Simulation summary

At the r2SCAN meta-GGA level, MgScAlTe4 (space group I-4) (+1% uniaxial strain along [110]) (remark: doubtful) shows a hole effective mass (harmonic mean over directions) of 0.978 mₑ. According to BEEF-vdW, C22H10Cl4N2 (space group P-1, No. 2) (remark: doubtful) has a hole effective mass (harmonic mean over directions) of 5.907 mₑ. At the vdW-DF2 level, LiFeBr2I2 (space group C2, No. 5) (+1.5% biaxial strain in (001), no Poisson relaxation) shows a hole effective mass (harmonic mean over directions) of 2.695 mₑ and a maximum spin magnetic moment on a single atom of 3.536 Bohr magnetons. According to r2SCAN+D3(BJ), SiO2 (space group P21, No. 4) (+1.5% [100]/[010] shear strain) has a hole effective mass (harmonic mean over directions) of 2.581 mₑ, a ΔE vs. the undeformed cell of 0.310 meV/atom and a stress in shear of 0.410 GPa. According to rVV10, 2H-MoTe2 (space group P63/mmc) (-0.75% biaxial strain in the (11-20) plane) has a hole effective mass (harmonic mean over directions) of 1.402 mₑ, a ΔE vs. the undeformed cell of 0.825 meV/atom and an average in-plane normal stress (+ tensile, − compressive) of -0.675 GPa. According to r2SCAN meta-GGA, S (space group P3221, No. 154) (+4.5% (11-20) biaxial strain) has a hole effective mass (harmonic mean over directions) of 1.468 mₑ. At the MS-PBEl level, C24H16F4I2N2 (space group P-1, No. 2) (uniaxial [010] strain of +1.2%) (remark: doubtful) shows a hole effective mass (harmonic mean over directions) of 3.109 mₑ. At the r2SCAN meta-GGA level, Ag3LaGa2O6 (space group C2/m, No. 12) (uniaxial [100] strain of -2%) (remark: doubtful) shows a hole effective mass (harmonic mean over directions) of 1.347 mₑ. According to r2SCAN meta-GGA, Ba2LuO3F (space group P4/nmm, No. 129) has a hole effective mass (harmonic mean over directions) of 1.431 mₑ. At the GFN1-xTB (tight binding) level, Si2C3 (space group C2/m, No. 12) (uniaxial [100] strain of +1%) (remark: doubtful) shows a hole effective mass (harmonic mean over directions) of 0.820 mₑ. At the optB86b-vdW level, PbZrO3 (space group P4mm) shows a hole effective mass (harmonic mean over directions) of 0.591 mₑ. At the DFT-LDA level, Ca2AlNbO6 (space group Fm-3m, No. 225) shows a hole effective mass (harmonic mean over directions) of 1.139 mₑ. At the r2SCAN meta-GGA level, hexagonal SrNiO3 (space group P63/mmc) (-3% uniaxial strain along [1-100]) (remark: doubtful) shows a hole effective mass (harmonic mean over directions) of 3.974 mₑ. According to r2SCAN+D3(BJ), C4H9NO4Se (space group Pc) has a hole effective mass (harmonic mean over directions) of 2.260 mₑ. At the r2SCAN meta-GGA level, Li2SrGeSe4 (space group I-42m) (at 2 GPa) shows a hole effective mass (harmonic mean over directions) of 0.615 mₑ and an optical transition energy (median) of 5.987 eV. According to r2SCAN meta-GGA, MgCu2GeSe4 (space group I-42m) has a hole effective mass (harmonic mean over directions) of 0.254 mₑ.